[scalar-relativistic r²SCAN] Rb + Bi system (two neutral atoms in free space), lowest state found, E_int/Vnn, with Vnn the nuclear repulsion energy (remark: not checked against measurements): screening function (0.35 Å apart) = 0.0826, screening function (0.4 Å apart) = 0.0652, screening function (0.45 Å apart) = 0.0516, screening function (0.5 Å apart) = 0.0410, screening function (0.6 Å apart) = 0.0271, screening function (0.7 Å apart) = 0.0187
[transition-state theory on ωB97M-V//r²SCAN+rVV10] a-SiO2 with an OH site density of 4.1 sites/nm², tetrakis(dimethylamido)hafnium adsorbed on a full inhibitor layer of butyltrihydroxysilane (bound by Si(nBu)(OH)3 + H* → SiC4H11O2* + H2O; 2.8 per nm²), 1.45 nm² slab cell, gas phase at 10 Pa (remark: not checked against measurements; one patch of a glass that a learned potential made; the slab has a lower form; with estimated vibrations): log10 of the equilibrium fractional coverage by the intact molecule, ignoring reactions (250 °C) = -4.1
[ωB97M-V//PBE0-D3(BJ)] gas-phase reaction Zr(hmds)(OMe)3 → Zr(OMe)3 + hmds, hmds: bis(trimethylsilyl)amido (remark: not checked against measurements): bond dissociation enthalpy at 298 K = 450.2 kJ/mol, Gibbs energy of reaction at 298 K and 1 bar = 384 kJ/mol, Gibbs energy of reaction at 500 K and 1 bar = 336 kJ/mol, Gibbs energy of reaction at 700 K and 1 bar = 289 kJ/mol
[HSE06 on r²SCAN geometries] amorphous In-Ga-Zn oxide (In:Ga:Zn = 2:2:1), In atom (bonded to 5 O and 1 H; to 5 O without the defect; 2.00 Å from the defect) at interstitial H (charge -1; as H on metal; nearest metals In at 1.9 Å, In at 2.0 Å, Zn at 2.5 Å, Ga at 2.7 Å and Zn at 3.1 Å) (remark: such values missed their lab check, which had only other elements; a learned potential made the glass; usually not the lowest form at this charge; includes a lasting rearrangement of the glass): quadrupole coupling C_Q of ¹¹⁵In = -210 MHz
[r²SCAN+rVV10] clean (110) surface of molybdenum, reaction MoOF4 → MoOF3* + F* at a full inhibitor layer of acetylacetone (enol) (bound by Hacac → C5H7O2* + ½ H2; 3.3 per nm²), surface cell area 1.54 nm² (remark: other bonds change too): Bader charge of the reacting F atom at the transition state = -0.76 e
[r²SCAN with HSE06 band edges] zinc-blende GeSi (space group F-43m), Zn on Si's site (remark: a further charge may be stable): highest stable charge = 0.00 e, lowest stable charge = -2 e
[DFT (PBEsol)] rutile TiO2 with 2 In for Ti and 1 O vacancy in 8 formula units, lowest arrangement found, stress-free, space group Imm2, the ideal rutile cell's axes a ≤ b (remark: not checked against measurements): lattice constant a = 4.696 Å, lattice constant b = 4.696 Å, lattice constant c = 3.073 Å, volume per formula unit = 33.79 Å³, largest deviation of a cell angle from 90° = 4.2 degrees
[transition-state theory on ωB97M-V//r²SCAN+rVV10] clean AlN (11-20) facet, reaction Mg (adatom) + Al (top layer) → Mg (top layer) + Al (adatom) (an adatom's exchange into the top layer), 1.07 nm² supercell (remark: not checked against measurements): log10 of the rate constant of crossing the barrier in s⁻¹ (1100 °C) = 6.7, log10 of the rate constant of crossing the barrier in s⁻¹ (1350 °C) = 7.7, log10 of the rate constant of crossing the barrier in s⁻¹ (1600 °C) = 8.4
[PBEsol on HSE06 geometries] Si, B at a substitutional site complexed with interstitial Fe (B_Si–Fe_i), q = 0, S = 3/2, approximately C_3v symmetry: net spin on all the B atoms = 0.07 electrons, net spin on all the Fe atoms = 2.14 electrons, net spin on all the Si atoms = 0.79 electrons
[PBEsol on rescaled r²SCAN geometries] NiSi (space group #62), free-standing (010) slab, 1.17 nm thick,, at 300 K, for charge transport in the [001] direction in a slab of 7 atomic planes (remark: not checked against measurements): ballistic conductance per width (Fermi level shifted by -0.2 eV) = 7.38 G₀/nm, ballistic conductance per width (Fermi level shifted by -0.1 eV) = 6.79 G₀/nm, ballistic conductance per width (Fermi level shifted by +0.1 eV) = 6.80 G₀/nm, ballistic conductance per width (Fermi level shifted by +0.2 eV) = 7.09 G₀/nm
[r²SCAN with HSE06 band edges + a hydrogenic model with r²SCAN's band mass] c-In2O3, interstitial Pt (Pt_i), optimal growth conditions for doping, Pt at 0 eV on a chemical-potential scale where the pure element is 0 (remark: a lower state may be missing; not checked against measurements): formation energy with Fermi level at valence band top (charge +1) = 2.65 eV, formation energy with Fermi level at valence band top (charge 0) = 5.23 eV
[r²SCAN+rVV10] pristine TiO2-terminated (001) facet of SrTiO3 in its tetragonal phase, etch step *Ti + *OH + HF(g) → *Ti-F + H2O(g) (HF turning OH into H2O, with its F going to Ti; once the site has reacted with 1 HF), 1.21 nm² supercell (remark: not checked against measurements): adsorption energy before reaction (negative if bound) = -1.02 eV, reaction energy (from the separated reactants to the separated products) = -0.57 eV, reaction energy (from the separated reactants to the adsorbed products, before desorption) = -1.12 eV, desorption energy of the gaseous product = 0.55 eV